Calculated properties

Ti2Ge3 (Cmce) by r2SCAN -> density 6.21 g/cm³, energy above competing phases 124 meV/atom, cohesive energy 4.61 eV/atom, states at Fermi level 0.43 per eV per atom
C15 SrAl₂ by r2SCAN -> density 3.34 g/cm³, energy above competing phases 15 meV/atom, cohesive energy 3.28 eV/atom, states at Fermi level 0.44 per eV per atom; vs observed: SrAl2 (orthorhombic, Imma): density = 3.12 g/cm³
Ca1 I4 K2 (Pbam) by r2SCAN -> density 3.41 g/cm³, energy above competing phases 0 meV/atom, cohesive energy 3.04 eV/atom
Ni2HfSb (P63/mmc) by r2SCAN -> density 11.15 g/cm³, energy above competing phases 50 meV/atom, cohesive energy 5.09 eV/atom, states at Fermi level 0.66 per eV per atom
Zn2GeSiP4 (I-4) by r2SCAN+rVV10 -> density 3.84 g/cm³, energy above competing phases 0 meV/atom, cohesive energy 3.64 eV/atom
Cs2 F6 Na1 Tl1 (Fm-3m) by r2SCAN -> density 5.55 g/cm³, energy above competing phases -37 meV/atom, cohesive energy 3.67 eV/atom
Ba2 Nb1 O6 Y1 (Fm-3m) by r2SCAN -> density 6.06 g/cm³, energy above competing phases -68 meV/atom, cohesive energy 6.56 eV/atom; vs observed: density = 6.11 g/cm³
A-site-ordered perovskite NaCu₃Ru₄O₁₂ by r2SCAN -> density 6.69 g/cm³, energy above competing phases -5 meV/atom, cohesive energy 4.71 eV/atom, states at Fermi level 0.25 per eV per atom
F1 K1 O6 Te3 (R-3) by r2SCAN+rVV10 -> density 5.07 g/cm³, energy above competing phases -8 meV/atom, cohesive energy 3.87 eV/atom
Cu1 O3 V1 (C2/c) by r2SCAN+rVV10 -> density 4.61 g/cm³, energy above competing phases 60 meV/atom, cohesive energy 5.43 eV/atom
KAu4Sn6 (Fddd) by r2SCAN -> density 9.41 g/cm³, energy above competing phases -14 meV/atom, cohesive energy 3.31 eV/atom, states at Fermi level 0.29 per eV per atom
Zr5Bi (R32) by r2SCAN -> density 7.84 g/cm³, energy above competing phases 88 meV/atom, cohesive energy 5.25 eV/atom, states at Fermi level 0.90 per eV per atom
altaite (PbTe) by r2SCAN+rVV10 -> density 8.13 g/cm³, energy above competing phases -282 meV/atom, cohesive energy 3.29 eV/atom; vs observed: density = 8.2379 g/cm³ (single crystal, 303.2 K), cohesive energy = 465 kJ/mol, or 2.41 eV per atom (heats of formation)
Cu1 S1 Sc1 Se1 (C2/m) by r2SCAN -> density 4.65 g/cm³, energy above competing phases 1 meV/atom, cohesive energy 4.74 eV/atom
NaCl-type HfC by r2SCAN -> density 12.66 g/cm³, energy above competing phases -79 meV/atom, cohesive energy 8.12 eV/atom, states at Fermi level 0.11 per eV per atom; vs observed: density = 12.7 g/cm³ (ceramic, 298 K), cohesive energy = 8.225 eV per atom (NaCl type)
Ca5P3H (P63/mcm) by r2SCAN+rVV10 -> density 2.56 g/cm³, energy above competing phases -54 meV/atom, cohesive energy 3.95 eV/atom
Cd4 Hg1 S5 (R3m) by r2SCAN+rVV10 -> density 5.35 g/cm³, energy above competing phases 12 meV/atom, cohesive energy 2.81 eV/atom; vs observed: Cd4 Hg1 S5 (phase not stated): density = 5.492 g/cm³ (orthorhombic, X-ray density from lattice parameters)
Mn5 O12 V4 (C2/c) by r2SCAN+U -> density 4.76 g/cm³, energy above competing phases 10 meV/atom
Co3 Hf2 Ni4 (C2/m) by r2SCAN -> density 11.28 g/cm³, energy above competing phases 17 meV/atom, cohesive energy 5.41 eV/atom, states at Fermi level 0.65 per eV per atom
Bi2 Cu1 Fe1 O6 (R3) by r2SCAN+U+rVV10 -> density 8.82 g/cm³
Cu1 O1 (P4₂/mmc) by r2SCAN -> density 6.14 g/cm³, energy above competing phases 9 meV/atom, cohesive energy 4.13 eV/atom; vs observed: Cu1 O1 (C2/c): cohesive energy = 744.8 kJ/mol (298.15 K, atomisation enthalpy at 298 K); Cu1 O1 (monoclinic, C2/c): density = 6.45 g/cm³ (293 K)
Ga3 La1 Pd2 (P6/mmm) by r2SCAN+rVV10 -> density 8.58 g/cm³, energy above competing phases 17 meV/atom, cohesive energy 4.51 eV/atom, states at Fermi level 0.38 per eV per atom
Ba3 N4 O9 Si6 (P3) by r2SCAN -> density 4.18 g/cm³, energy above competing phases -14 meV/atom, cohesive energy 6.22 eV/atom
O4 Sc2 Zn1 (Fd-3m) by r2SCAN -> density 4.38 g/cm³, energy above competing phases 41 meV/atom, cohesive energy 6.17 eV/atom